Formula  Space group  System  Method  Remark  Result
CuS2  Pnnm  (101) top surface, current along [010], single crystal with fully diffuse surfaces  r2SCAN + a Boltzmann size-effect model  not checked against measurements; its bulk resistivity comes from a calculation that missed its lab check  square-wire resistivity at 295 K (5 nm wide) 48.6 μΩ cm; square-wire resistivity at 295 K (10 nm wide) 37.2 μΩ cm; square-wire resistivity at 295 K (20 nm wide) 31.5 μΩ cm
D022-Ga<sub>3</sub>Ti  I4/mmm  J ∥ [1-11] on (110), single crystal, Fuchs-Sondheimer-type diffuse surfaces with p = 0  r2SCAN + a Boltzmann size-effect model  not checked against measurements; its bulk resistivity comes from a calculation that missed its lab check  square-wire resistivity at 295 K (5 nm wide) 41.9 μΩ cm; square-wire resistivity at 295 K (10 nm wide) 26.9 μΩ cm; square-wire resistivity at 295 K (20 nm wide) 19.3 μΩ cm
AlC<sub>2</sub>Ta<sub>3</sub> MAX phase  -  J ∥ [1-100] on (11-20), single crystal, Fuchs-Sondheimer-type diffuse surfaces with p = 0  r2SCAN + a Boltzmann size-effect model  not checked against measurements; its bulk resistivity comes from a calculation that missed its lab check  square-wire resistivity at 295 K (5 nm wide) 150 μΩ cm; square-wire resistivity at 295 K (10 nm wide) 88.3 μΩ cm; square-wire resistivity at 295 K (20 nm wide) 56.2 μΩ cm
Al<sub>8</sub>Mo<sub>3</sub>  C2/m  (110) single crystal, in-plane transport perpendicular to [1-10], fully diffuse surface scattering (p = 0)  r2SCAN + a Boltzmann size-effect model  not checked against measurements; its bulk resistivity comes from a calculation that missed its lab check; it has a gap in HSE06, so may be no metal  square-wire resistivity at 295 K (5 nm wide) 995 μΩ cm; square-wire resistivity at 295 K (10 nm wide) 603 μΩ cm; square-wire resistivity at 295 K (20 nm wide) 396 μΩ cm
AlB2-type MgB2  P6/mmm  (0001) top surface, current along [11-20], single crystal with fully diffuse surfaces  r2SCAN + a Boltzmann size-effect model  not checked against measurements; its bulk resistivity comes from a calculation that missed its lab check  square-wire resistivity at 295 K (5 nm wide) 23.9 μΩ cm; square-wire resistivity at 295 K (10 nm wide) 15.9 μΩ cm; square-wire resistivity at 295 K (20 nm wide) 11.3 μΩ cm
α′-Ag<sub>3</sub>In  -  (001) single crystal, in-plane transport perpendicular to [100], fully diffuse surface scattering (p = 0)  r2SCAN + a Boltzmann size-effect model  not checked against measurements; its bulk resistivity comes from a calculation that missed its lab check  square-wire resistivity at 295 K (5 nm wide) 22.6 μΩ cm; square-wire resistivity at 295 K (10 nm wide) 14.0 μΩ cm; square-wire resistivity at 295 K (20 nm wide) 9.66 μΩ cm
Cu<sub>4</sub>InMg  F-43m  J ∥ [110] on (001), single crystal, Fuchs-Sondheimer-type diffuse surfaces with p = 0  r2SCAN + a Boltzmann size-effect model  not checked against measurements; its bulk resistivity comes from a calculation that missed its lab check  square-wire resistivity at 295 K (5 nm wide) 22.8 μΩ cm; square-wire resistivity at 295 K (10 nm wide) 16.0 μΩ cm; square-wire resistivity at 295 K (20 nm wide) 12.5 μΩ cm
breithauptite (NiSb)  P6<sub>3</sub>/mmc  (11-20) single crystal, in-plane transport perpendicular to [0001], fully diffuse surface scattering (p = 0)  r2SCAN + a Boltzmann size-effect model  not checked against measurements; its bulk resistivity comes from a calculation that missed its lab check  square-wire resistivity at 295 K (5 nm wide) 30.6 μΩ cm; square-wire resistivity at 295 K (10 nm wide) 19.1 μΩ cm; square-wire resistivity at 295 K (20 nm wide) 13.2 μΩ cm
beta-BMo  -  J ∥ [100] on (011), single crystal, Fuchs-Sondheimer-type diffuse surfaces with p = 0  r2SCAN + a Boltzmann size-effect model  not checked against measurements; its bulk resistivity comes from a calculation that missed its lab check  square-wire resistivity at 295 K (5 nm wide) 38.0 μΩ cm; square-wire resistivity at 295 K (10 nm wide) 26.8 μΩ cm; square-wire resistivity at 295 K (20 nm wide) 21.3 μΩ cm
B2 AgMg  -  single-crystalline, specularity parameter p = 0, average over crystal orientations  PBEsol + a Boltzmann size-effect model  not checked against measurements; its bulk resistivity comes from a calculation that missed its lab check  square-wire resistivity at 295 K (5 nm wide) 21.6 μΩ cm; square-wire resistivity at 295 K (10 nm wide) 12.7 μΩ cm; square-wire resistivity at 295 K (20 nm wide) 8.13 μΩ cm; square-wire resistivity at 295 K (50 nm wide) 5.37 μΩ cm
CoSn-type InNi  -  J ∥ [0001] on (11-20), single crystal, Fuchs-Sondheimer-type diffuse surfaces with p = 0  r2SCAN + a Boltzmann size-effect model  not checked against measurements; its bulk resistivity comes from a calculation that missed its lab check  square-wire resistivity at 295 K (5 nm wide) 11.2 μΩ cm; square-wire resistivity at 295 K (10 nm wide) 7.39 μΩ cm; square-wire resistivity at 295 K (20 nm wide) 5.40 μΩ cm
In<sub>2</sub>LiRh  Fm-3m  (111) single crystal, in-plane transport perpendicular to [10-1], fully diffuse surface scattering (p = 0)  r2SCAN + a Boltzmann size-effect model  not checked against measurements; its bulk resistivity comes from a calculation that missed its lab check  square-wire resistivity at 295 K (5 nm wide) 26.5 μΩ cm; square-wire resistivity at 295 K (10 nm wide) 17.3 μΩ cm; square-wire resistivity at 295 K (20 nm wide) 12.7 μΩ cm
epsilon1-Cu<sub>3</sub>Ge  Pmmn  top-surface normal (101), J ∥ [010], single crystal, p = 0, b > a setting  r2SCAN + a Boltzmann size-effect model  not checked against measurements; its bulk resistivity comes from a calculation that missed its lab check  square-wire resistivity at 295 K (5 nm wide) 24.1 μΩ cm; square-wire resistivity at 295 K (10 nm wide) 16.0 μΩ cm; square-wire resistivity at 295 K (20 nm wide) 11.7 μΩ cm
CaCu5-type Cu<sub>5</sub>Y  -  J ∥ [-12-10] on (10-11), single crystal, Fuchs-Sondheimer-type diffuse surfaces with p = 0  r2SCAN + a Boltzmann size-effect model  not checked against measurements; its bulk resistivity comes from a calculation that missed its lab check  square-wire resistivity at 295 K (5 nm wide) 31.5 μΩ cm; square-wire resistivity at 295 K (10 nm wide) 22.6 μΩ cm; square-wire resistivity at 295 K (20 nm wide) 17.5 μΩ cm
AlBW  Cmcm  J ∥ [001] on (100), single crystal, Fuchs-Sondheimer-type diffuse surfaces with p = 0  r2SCAN + a Boltzmann size-effect model  not checked against measurements; its bulk resistivity comes from a calculation that missed its lab check  square-wire resistivity at 295 K (5 nm wide) 65.5 μΩ cm; square-wire resistivity at 295 K (10 nm wide) 43.9 μΩ cm; square-wire resistivity at 295 K (20 nm wide) 32.4 μΩ cm
β′-AgZn  -  J ∥ [001] on (110), single crystal, Fuchs-Sondheimer-type diffuse surfaces with p = 0  r2SCAN + a Boltzmann size-effect model  not checked against measurements; its bulk resistivity comes from a calculation that missed its lab check  square-wire resistivity at 295 K (5 nm wide) 18.9 μΩ cm; square-wire resistivity at 295 K (10 nm wide) 12.2 μΩ cm; square-wire resistivity at 295 K (20 nm wide) 8.70 μΩ cm